Computed values

- wurtzite boron phosphide (P6_3mc, No. 186), H interstitial defect (H_i): the study of a defect (r2SCAN, against HSE06's band edges) E_form (mid-gap Fermi level, growth conditions favoring the defect) 3.42 eV
- orthorhombic Al2 Se1 Te2 (Cmc2_1, No. 36), Zn substituting for Al (Zn_Al): the study of a defect (r2SCAN+rVV10, against HSE06's band edges) E_form (mid-gap Fermi level, growth conditions favoring the defect) -0.03 eV
- triclinic Hf1 O12 Sn4 Zr3 (P1, No. 1), N substituting for O (N_O): the study of a defect (r2SCAN+rVV10, against HSE06's band edges, with one trapped carrier's self-interaction removed) E_form (mid-gap Fermi level, growth conditions favoring the defect) 1.55 eV
- CuHgBe2GaTe5 (C2221), interstitial H: the study of a defect (r2SCAN+rVV10, against HSE06's band edges) E_form (mid-gap Fermi level, growth conditions favoring the defect) 1.44 eV
- orthorhombic zinc silicon nitride, Ar interstitial defect (Ar_i): the study of a defect (r2SCAN, against HSE06's band edges) E_form (mid-gap Fermi level, growth conditions favoring the defect) 10.03 eV, interstitial E_f at EF = Eg/2 (elemental chemical potential) 10.03 eV
- tetragonal Cd4 S1 Se1 Te2 (I-42m, No. 121), N substituting for Te (N_Te): the study of a defect (r2SCAN+rVV10, against HSE06's band edges) E_form (mid-gap Fermi level, growth conditions favoring the defect) 2.78 eV
- monoclinic hafnium trisulfide (P2_1/m, No. 11), P substituting for S (P_S): the study of a defect (r2SCAN+rVV10, against HSE06's band edges) E_form (mid-gap Fermi level, growth conditions favoring the defect) 2.10 eV
- orthorhombic Cu2 S3 Si1 (Imm2, No. 44), H interstitial defect (H_i): the study of a defect (r2SCAN, against HSE06's band edges) E_form (mid-gap Fermi level, growth conditions favoring the defect) 1.68 eV
- beta-tellurium dioxide (Pbca, No. 61), Sb substituting for Te (Sb_Te): the study of a defect (r2SCAN+rVV10, against HSE06's band edges, with one trapped carrier's self-interaction removed) E_form (mid-gap Fermi level, growth conditions favoring the defect) 0.86 eV
- orthorhombic La1 Mo1 N1 O5 Sr2 (Cmc2_1, No. 36), antisite O on the N sublattice (O_N): the study of a defect (r2SCAN, against HSE06's band edges) E_form (mid-gap Fermi level, growth conditions favoring the defect) 0.31 eV
- orthorhombic Bi1 K1 Mg2 Te1 (Pnma, No. 62), H interstitial defect (H_i): the study of a defect (r2SCAN, against HSE06's band edges) E_form (mid-gap Fermi level, growth conditions favoring the defect) 1.22 eV
- ScTaCo2Sb2 (I-42d), Fe on Co's site: the study of a defect (r2SCAN, against HSE06's band edges) E_form (mid-gap Fermi level, growth conditions favoring the defect) 0.72 eV